DFT results

formula  space group  theory  bulk modulus B_0 [GPa]
ordered Ga0.625Al0.375Se  No. 156  PBE+D3(BJ)  31
ZrW5N6  No. 12  MACE-MPA-0 (machine-learned potential)  338
NiMo  P4/mmm  DFT (PBE)  236
PtRu5  Pmmm  PET-OMat-S (machine-learned potential)  284